Computed values

amorphous In-Ga-Zn oxide (In:Ga:Zn = 2:1:3), Zn atom (bonded to 4 O; 2.48 Å from the defect) at interstitial H (charge -1; as H on metal; nearest metals Zn at 1.6 Å, Zn at 1.7 Å, Ga at 2.5 Å, Zn at 2.5 Å and Ga at 3.0 Å) by r²SCAN (remark: not checked against measurements; a learned potential made the glass; usually not the lowest form at this charge; without the cell's charged background, about 0.2 eV higher per unit of positive charge; with the core hole its sign may differ) → initial-state Zn 1s binding-energy shift (relative to its element's mean in the defect-free film) -0.16 eV, initial-state Zn 1s binding-energy shift (relative to the same atom without the defect) 0.07 eV
O vacancy near the interface of HfO2/SiO2 on the Si(001) substrate, 0.9 Å into the amorphous HfO2 from interface 3, the second interface of SiO2 with HfO2, at a site bonded to 2 Hf + 1 Si by HSE06 (remark: one site in one model; this method missed its lab check) → isotropic Si-29 hyperfine coupling of the atom with the most spin (charge state +1) -961.8 MHz
amorphous In-Zn oxide (In:Zn = 1:5), O atom (neighbours Zn at 1.92 Å (which has 4 O), Zn at 1.99 Å (5 O), Zn at 2.09 Å (5 O), Zn at 2.12 Å (5 O)), defect-free, quenched sample 1, 1 eV broadening, energy scale calibrated to ZnO's measured peak by r2SCAN with a full core hole (remark: not checked against measurements; a learned potential made the glass) → peak cross-section of the O K-edge absorption (1st of 2 peaks) 1.21 Mb, peak cross-section of the O K-edge absorption (2nd of 2 peaks) 0.39 Mb
Zr–O bond cleavage in the zirconium silicate cluster model Zr(OH)3–OSi(OH)3 by HF with H3O⁺ in aqueous solution, 3 further explicit waters, etchant at 1 mol/L, its parts already together, a path on which the metal first binds the new group by r2SCAN-D4/SMD//B3LYP-D4 (remark: this method missed its lab check; includes the metal's uptake of water; the metal may hold too few waters; forms with a further bridge, which can be much lower, were left out) → Gibbs energy of the second transition state relative to the separated reactants (3 H transfers, 25 °C) -83.0 kJ/mol, Gibbs energy of the third transition state relative to the separated reactants (Zr-O breaks, 25 °C) -59.2 kJ/mol
oxygen diffusing through bulk copper by RPBE+D4 (remark: the same calculation in r2SCAN missed its lab check) → activation energy including any defect formation 0.58 eV
Pb-doped 3C-SiC (F-43m) with 3.12% of the C sites substituted (1.5×10²¹ cm⁻³), periodic array of neutral dopants, at the undoped r2SCAN lattice, no spin-orbit coupling by LAK on r2SCAN geometries (remark: not checked against measurements; the valence band edge is ill-defined) → computed mean energy of the second-lowest impurity band in the gap (above the valence band edge) 1.09 eV, computed bottom of the second-lowest impurity band in the gap (above the valence band edge) 0.96 eV, computed top of the second-lowest impurity band in the gap (above the valence band edge) 1.30 eV, filling of the second-lowest impurity band in the gap 100 %, share on Pb of the second-lowest impurity band in the gap 31 %, share on Pb's neighbors of the second-lowest impurity band in the gap 21 %
monoclinic HfO2, S_O–Mg_Hf pair, charge +1, spin 1/2, on the O site with 3 Hf at a mean 2.08 Å, about C1 symmetry, nucleus: Hf with 7 O at 2.02 to 2.25 Å and 1 S at 3.15 Å, 3.15 Å from the atom with the most spin by r2SCAN on HSE06 geometries (remark: this charge is never the stable one) → net spin on the atom (in its Voronoi cell) 0.003 electrons
ZrSiO4 (space group I41/amd), interstitial As by HSE06 (remark: the guest may have taken a host atom's site) → distance from the As atom to its nearest neighbour, O (charge +3) 1.75 Å
antiferrodistortive SrTiO3, H_i–Na_Sr pair, charge 0, C1 but nearly Cs symmetry, atom: the defect's H, with 1 O, 1 Na and 1 Sr as neighbours by r²SCAN (remark: the perfect host has unstable modes in r2SCAN) → distance H···O (to the nearest acceptor that the O-H faces) 2.24 Å, distance O···O (to the nearest acceptor that the O-H faces) 2.71 Å, angle O-H···O (to the nearest acceptor that the O-H faces) 109 degrees
clean (100)-oriented TiN surface, F atom (in F5W; bonded to W) of the adsorbed product of the step WF6 → WF5* + F*, coverage 0.86 per nm² by PBEsol ΔSCF on r2SCAN+rVV10 geometries (remark: not checked against measurements; the program warned about the relaxation's electronic state; the product may have lower forms) → core-level F 1s binding-energy shift (relative to F bonded to W in gaseous WF6, after adding the adsorbate-free surface's work function) -6.21 eV
a 4-layer stack of GaSe in AbbA CaaC AbbA BccB stacking, sites lettered from the bottom, anions in capitals by r2SCAN+rVV10 (remark: not checked against measurements) → mean electrostatic potential at layer 2's atoms minus layer 1's (from the bottom) 25.8 mV, electron transfer upward from layer 1 to layer 2 -0.73 ×10¹² cm⁻², mean electrostatic potential at layer 3's atoms minus layer 2's (from the bottom) -18.3 mV, electron transfer upward from layer 2 to layer 3 0.65 ×10¹² cm⁻², mean electrostatic potential at layer 4's atoms minus layer 3's (from the bottom) -24.9 mV, electron transfer upward from layer 3 to layer 4 0.71 ×10¹² cm⁻²
interstitial H in amorphous Sn-Zn oxide (Sn:Zn = 1:1), 155-atom sample no. 4 by r²SCAN (remark: a learned potential made the glass; not checked against measurements) → mean energy over all O sites, relative to the most stable form found (charge +1) 0.90 eV, standard deviation of the energy over all O sites (charge +1) 0.36 eV